First-principles data

hybrid DFT (HSE06) predicts that Mnᵢ diffusion in In₂O₃ (indium oxide) (bixbyite, +3 charge state, unpaired electrons: 4) (remark: r2SCAN's barrier changed by +0.40 eV from the smaller supercell to the larger, so it may not be converged in the cell's size; r2SCAN's value in the smaller cell, where this and the later corrections are taken, differs from the larger cell's by 0.40 eV; this method missed its lab check) has a three-dimensional diffusion barrier of 0.74 eV.
r²SCAN with HSE06 band edges predicts that substitutional phosphorus on the silicon site in olivine-type Ca₂SiS₄ has a ZPL for capture of a valence-band hole (initial charge state -1) of 2.29 eV, a relaxation energy for hole capture in charge state -1 of 1.38 eV, a luminescence band maximum for radiative capture of a hole by the defect with charge -1 of 0.91 eV and an emission bandwidth at room temperature for hole capture by a center of charge -1 of 0.64 eV.
r²SCAN with HSE06 band edges gives a beryllium monovacancy in BeCN₂ (I4̄m2, No. 119) (in equilibrium with the phases into which the crystal would decompose) (remark: further charges may be stable) a defect formation energy E^f for a mid-gap Fermi level of 1.99 eV.
r²SCAN+rVV10 with HSE06 band edges predicts that V on Sb's site in tetradymite-type Sb2Te2Se (R-3m) has a N_unpaired (q = 0) of 2 and a N_unpaired (q = -1) of 3.